1. monoclinic TiTaO₄ (titanium tantalum oxide) in C2, No. 5: r2SCAN+U volume 13.2 Å³/atom